Calculated properties

When As substituting for C (As<sub>C</sub>) in Ti<sub>3</sub>C<sub>2</sub>F (P-4m2, tetragonal) (1 in 8) is calculated with PBEsol, the N(E) within ~0.4 eV of E<sub>F</sub> is 0.673 states/eV per atom.
We ran PBEsol on Sb substituting for Mo in MoSiC2 (P-4m2) (1 in 8) and found that its N(E) within ~0.4 eV of E<sub>F</sub> is 0.600 states/eV per atom.
We ran PBEsol on Zn substituting for Tl in Li2MgTl (Fm-3m) (6.25% Zn) (remark: doubtful) and found that its N(E) within ~0.4 eV of E<sub>F</sub> is 0.287 states/eV per atom.
When TaSnS<sub>4</sub> (P2/m, monoclinic) is calculated with r2SCAN, the N(E) within ~0.4 eV of E<sub>F</sub> is 0.306 states/eV per atom.
When a neutral vacancy (V<sub>Pd</sub>) in face-centered cubic palladium (27-atom cell) is calculated with AM05 (remark: doubtful: the average over energy may be far from the value at the Fermi level itself, and can even change the other way), the N(E) within ~0.4 eV of E<sub>F</sub> is 1.572 states/eV per atom.
When Zn substituting for Au in AuAg (R-3m) (25% Zn) is calculated with LDA, the N(E) within ~0.4 eV of E<sub>F</sub> is 0.299 states/eV per atom.
When HfMoN<sub>2</sub> (P-6m2, hexagonal) is calculated with revPBE, the N(E) within ~0.4 eV of E<sub>F</sub> is 0.567 states/eV per atom.
We ran MS2 on W substituting for Nb (W<sub>Nb</sub>) in HfTaNbC<sub>3</sub> (I4mm, tetragonal) (1 in 5) and found that its N(E) within ~0.4 eV of E<sub>F</sub> is 0.313 states/eV per atom.